DFT results

| formula | symmetry | case | functional | remark | result |
|---|---|---|---|---|---|
| amorphous In-Ga-Zn oxide (In:Ga:Zn = 1:3:6) | - | O atom (bonded to 2 Ga and 2 Zn; 2.74 Å from the defect) at an O vacancy (charge 0; the missing O was bonded to 1 In, 1 Ga and 2 Zn; nearest metals Ga at 1.7 Å, Zn at 1.7 Å, Zn at 1.9 Å, In at 2.8 Å and Ga at 3.5 Å) | LAK on r²SCAN geometries | such values missed their lab check; a learned potential made the glass; the sign means little, as η is near 1 | ¹⁷O NMR quadrupolar coupling parameter C_Q -2.41 MHz |
| LiBi | P4/mmm | - | DFT (r2SCAN) | not checked against measurements | open-sheet share of the Fermi surface area 80 %; contribution of closed hole sheets to the total Fermi surface area 20 % |
| electron-induced heterolysis of gas-phase W(C6H6) into the W anion and the C6H6 cation | - | - | CCSD(T)//ωB97X-D3(BJ) | not checked against measurements; some of this molecule's thresholds have a large triples correction; a ground state's spin is unsure | 0 K thermochemical limit for the reaction 10.28 eV |
| the gas-phase dissociation TaF5(thf)⁻ → TaF5⁻ + THF | - | thf: tetrahydrofuran | ωB97M-V//ωB97X-D3(BJ) | not checked against measurements | energy of dissociation at 0 K 0.57 eV |
| reaction 4 Al(CH3)3(g) + RhCl3(g) → RhAl(s) + 3 Al(CH3)2Cl(g) + 6 CH3(g) | - | - | optB88-vdW//rev-vdW-DF2 | this method missed its lab check, putting depositions too far uphill | ΔE_rxn (electronic) 2.37 eV; free energy change of the reaction at 200 °C, 1 bar of each gas -0.49 eV; free energy change of the reaction at 300 °C, 1 bar of each gas -0.99 eV; free energy change of the reaction at 400 °C, 1 bar of each gas -1.48 eV |
| single Nb atom on freestanding 1H-WSe2 monolayer with an Se divacancy formed by removing the top and bottom Se atoms of one column | - | - | RPBE on r²SCAN+rVV10 geometries | not checked against measurements; leaving the opening costs more | barrier to cross the sheet from its landing position 2.37 eV |
| cleavage of the SnCl–Br bond in gas-phase SnClBr | - | - | CCSD(T)//ωB97X-D3(BJ) | not checked against measurements | bond cleavage energy at 0 K 3.33 eV |
| H atom elimination from AlH2 upon gas-phase electron capture to leave the AlH⁻ anion | - | - | PBE0-D3(BJ)//ωB97X-D3(BJ) | not checked against measurements | 0 K thermochemical limit for the reaction 1.78 eV |